Calculated properties

When the (11-20) ordered Ge0.25Si0.75 surface [P3m1] (5.8 Å film, hydrogen-capped) is calculated with HSE06@PBE, the calculated band gap is 2.84 eV.
When a neutral Ga vacancy (site 1 of 2) in InGa2AlO6 [R3] (40-atom cell) is calculated with BLYP, the calculated widest band gap in the vicinity of the Fermi level is 2.651 eV and the calculated HOMO-LUMO energy gap ΔEHL is 0.000 eV.
We ran r²SCAN+rVV10 on the (010) TiSi surface [Cmmm] (8.3 Å film) and found that its E_vac − EF is 3.63 eV.
We ran AM05 on NaI3O8 [P-4] and found that its average volume per atom is 16.1 A^3/atom.
When ordered Ga0.5Al0.5P0.5Sb0.5 [P2221] is calculated with optB86b-vdW, the hole eff. mass (directional harmonic avg.) is 0.158 m_0.
When a cadmium atom occupying a gold lattice site (next to 4 Ag and 8 Cu) in Au2Ag3Cu3 [P4mm] (1 in 8) is calculated with PBEsol, the substitutional energy is 0.25 eV.
We ran PBEsol on Cu2CdSn [P-6m2] (remark: doubtful: it includes the strain energy of another functional's geometry) and found that its ΔEf is 0.09 eV atom⁻¹.
We ran LDA on a sheet of GeBi2I2 [R-3m] (2 layers) and found that its E_vac − EF is 5.04 eV.
We ran PET-OMat-S (machine-learned potential) on Se3S5 [I4/mmm] and found that its ω_max(Γ) of the simulation cell is 247.0 cm-1.
We ran PBE on a vanadium atom occupying a hafnium lattice site in scheelite HfGeO4 (1 in 4) and found that its total spin magnetic moment of the cell is 1.001 μB and its maximum spin magnetic moment on a single atom is 1.014 μB.
When MgZn2Te3 [Imm2] is calculated with r²SCAN+D3(BJ), the ΔEf is -0.69 eV atom⁻¹.
When the (110) surface of chalcopyrite AgAlSe2 [I-42d] (10.7 Å film) is calculated with PBE, the conduction band minimum below the vacuum level is 4.14 eV.
When the (11-20) ordered Ga0.75Al0.25As surface [P3m1] (6.0 Å film) is calculated with PBEsol, the γ_surf is 0.68 J/m2.
When AlBN2 [Cm] is calculated with PBEsol, the average volume per atom is 9.0 A^3/atom.
When the (010) surface of In3PAs2 [Imm2] (12.7 Å film) is calculated with WC (remark: doubtful: it includes the strain energy of another functional's geometry), the γ_surf is 0.51 J/m2.
We ran r2SCAN on a neutral vacancy on the boron sublattice in TaTiB4 [P6/mmm] (24-atom cell) and found that its near-Fermi-level density of states (DOS, window half-width ≈ 0.4 eV) is 0.158 states/eV per atom.
We ran PBEsol on a chlorine atom occupying a selenium lattice site (next to 1 Cd and 3 Zn) in ordered Cd0.5Zn0.5Se [P3m1] (12.5% Cl) and found that its lattice parameter a is 4.175 Å, its lattice parameter c is 6.826 Å, its mean dopant-site bond length (CN = 4) is 2.650 Å and its relative change in mean atomic volume is 2.608 %.
We ran PBEsol on SrTiO3 [Amm2] and found that its lattice parameter a is 3.889 Å, its b is 5.510 Å and its lattice parameter c is 5.515 Å.
We ran PBE+D3(BJ) on a sheet of WO2 [R3m] (1 layer) and found that its ionization potential is 6.42 eV.
We ran PBE on a (001) film of Au3Ag2 (about 7 Å thick ({110} on the underlying cubic axes), with Cu for the outermost Ag) and found that its near-Fermi-level density of states (DOS, window half-width ≈ 0.2 eV) is 0.307 states/eV per atom.
We ran revPBE on platinum on a lattice site in Ag [C2/m] (6.25% Pt) and found that its near-Fermi-level density of states (DOS, window half-width ≈ 0.4 eV) is 0.277 states/eV per atom.
When the (100) Ir2Pd surface [I4/mmm] (5.5 Å film) is calculated with PBE, the ⟨dNN⟩ is 2.634 Å, the film thickness t from the outermost nuclear positions is 3.958 Å and the closest atom–atom distance is 2.600 Å.
When a titanium atom occupying a scandium lattice site (site 2 of 3) in YSc5N6 [Pmmm] (1 in 10) is calculated with PBE, the calculated HOMO-LUMO energy gap ΔEHL is 0.000 eV.
When ordered W0.5Mo0.5Se0.5Te1.5 [P3m1] is calculated with HSE06@PBE, the calculated widest band gap in the vicinity of the Fermi level is 1.092 eV and the calculated HOMO-LUMO energy gap ΔEHL is 1.092 eV.